DFT results

Compound & Symmetry & Case & Functional & Remark & Result \\
\hline
Pb$_{2}$Hg$_{3}$S$_{4}$Se & Imm2 & - & DFT-r2SCAN & - & cell volume per atom 30.4 Å3/atom \\
HfZrTi$_{2}$Fe$_{2}$Ru$_{2}$ & P-4m2 & - & SevenNet-l3i5 (machine-learned potential) & - & isotropic shear modulus μ (Hill approximation) 34.39 GPa; aggregate Young's modulus Y (VRH) 97.21 GPa; second-order elastic constant C$_{11}$ 232.0 GPa; second-order elastic constant C$_{12}$ 169.5 GPa; second-order elastic constant C$_{13}$ 160.3 GPa; second-order elastic constant C$_{33}$ 241.0 GPa \\
SrHg$_{2}$InBi & C2/m & - & vdW-DF & doubtful & electronic density of states near the Fermi level (within about 0.2 eV) 0.228 states/eV per atom \\
TeSe$_{3}$O$_{8}$ & Pm & uniaxially strained by +1% along [010] & rev-vdW-DF2 & - & strong optical absorption onset E$_{onset}$ at 10 μm⁻¹ 3.677 eV; optical reflectance for 589 nm light 17.37 %; 589 nm refractive index 2.429; extinction coefficient κ (λ = 589 nm) 0.000; 193 nm refractive index 1.716; extinction coefficient κ (λ = 193 nm) 1.610 \\
NiPt & Amm2 & +0.5% uniaxial strain along [001] & DFT-r2SCAN & - & cell volume per atom 13.3 Å3/atom \\
Ge$_{4}$S$_{2}$SeTe & P4/mmm & - & SevenNet-0 (machine-learned potential) & - & cell volume per atom 22.9 Å3/atom \\
Pt$_{2}$CoNiAl$_{4}$ & P4mm & - & PET-OMat-S (machine-learned potential) & - & incompressibility 174 GPa \\
Sn3SeTe2 & P-3m1 & +1% uniaxial strain along [0001] & LAK & - & theoretical min. direct gap 0.305 eV \\